DFT results

Calculations on Si: the Si(001) surface with 4 Cl and 2 Si added, structure 59091b with DFT-r2SCAN yield a ΔE vs. initial structure of -1.97 eV.
With PBEsol, we obtain for HfO2: polar orthorhombic HfO2 with 1 N and 3 H added, and 1 O removed, in charge state −1, structure b39e99 a ΔE vs. initial structure of -0.99 eV.